## amorphous SiO2 with 4.1 OH per nm², band of the scissor of CH2 bonded to two C (one mode per cell) at the reacting site before the step O-H* + O-Ru(EtCp)* → (O)2Ru* + EtCpH (earlier: Ru(EtCp)(dmpd) binds at O-H and loses dmpd as Hdmpd; dmpd = 2,4-dimethylpentadienyl), 1.5 nm² cell
DFT (PBEsol) results
remark: not checked against measurements; one small patch, and a learned potential made the glass
IR intensity per cell from the dynamic dipole normal to the surface: 2.2 km/mol